{"formula": "CsAgCl2", "sg": "P4/nmm", "xc": "rev-vdW-DF2", "magnetization M [μB/atom]": 0.00}
{"formula": "MnCo3O6", "sg": "R3", "xc": "DFT (PBE)", "magnetization M [μB/atom]": 0.10}
{"formula": "Tl2RuCl6", "sg": "I4/mmm", "xc": "r2SCAN+rVV10", "magnetization M [μB/atom]": 0.00}
{"formula": "Cr2AlSeCl7", "sg": "Cm", "xc": "r2SCAN+rVV10", "magnetization M [μB/atom]": 0.00}
{"formula": "NH4Br3", "sg": "Pnma", "xc": "r2SCAN+D4", "magnetization M [μB/atom]": 0.00}
{"formula": "MgLa2As2I2", "sg": "R-3m", "xc": "DFT (PBE)", "magnetization M [μB/atom]": 0.00}
{"formula": "GeH3AsO6", "sg": "P1", "xc": "r2SCAN+rVV10", "magnetization M [μB/atom]": 0.00}
{"formula": "Cu2LaAs2", "sg": "I4/mmm", "xc": "DFT (r2SCAN)", "magnetization M [μB/atom]": 0.00}
{"formula": "antiperovskite CuNi3N", "xc": "DFT (PBE)", "magnetization M [μB/atom]": 0.15}
{"formula": "MgO4H2", "sg": "P-1", "xc": "DFT (r2SCAN)", "magnetization M [μB/atom]": 0.00}
{"formula": "NaTe3", "sg": "P-3c1", "xc": "r2SCAN+rVV10", "magnetization M [μB/atom]": 0.00}
{"formula": "Mg2Rb2AsP", "sg": "P-6m2", "xc": "r2SCAN+rVV10", "magnetization M [μB/atom]": 0.00}
{"formula": "cinnabar (mercury sulfide)", "xc": "r2SCAN+D4", "magnetization M [μB/atom]": 0.00}
{"formula": "Ti9Ge", "sg": "Cmcm", "xc": "DFT (r2SCAN)", "magnetization M [μB/atom]": 0.00}
{"formula": "Pb3Zr4LuSe", "sg": "P-31m", "xc": "DFT (r2SCAN)", "magnetization M [μB/atom]": 0.06}
{"formula": "Sr2MgMn2P2O2", "sg": "I4/mmm", "xc": "DFT (r2SCAN)", "magnetization M [μB/atom]": 0.00}
{"formula": "AlCr3B2", "sg": "Pmmm", "xc": "DFT (r2SCAN)", "magnetization M [μB/atom]": 0.21}
{"formula": "In2NaKPo4", "sg": "P4/mcc", "xc": "r2SCAN+rVV10", "magnetization M [μB/atom]": 0.00}
{"formula": "BePtNb", "sg": "Pnma", "xc": "DFT (r2SCAN)", "magnetization M [μB/atom]": 0.00}
{"formula": "Zn2CuCsSe3", "sg": "P2221", "xc": "DFT (r2SCAN)", "magnetization M [μB/atom]": 0.00}
{"formula": "GaPt2Pa", "sg": "Pnma", "xc": "DFT (r2SCAN)", "magnetization M [μB/atom]": 0.00}
{"formula": "La2CoReO6", "sg": "P21/c", "xc": "DFT (r2SCAN)", "remark": "the magnetic order is undecided", "magnetization M [μB/atom]": 0.00}
{"formula": "MgSiF6·2H2O", "sg": "P-1", "xc": "r2SCAN+rVV10", "magnetization M [μB/atom]": 0.00}
{"formula": "Zn2CaSi2", "sg": "I4/mmm", "xc": "DFT (r2SCAN)", "magnetization M [μB/atom]": 0.00}